Computed values

trigonal ScCrTeO6 (space group P321, #150)
functional: Slack's formula on r2SCAN's elastic constants
phonon thermal conductivity at T = 300 K (Slack model): 7.32 W/m·K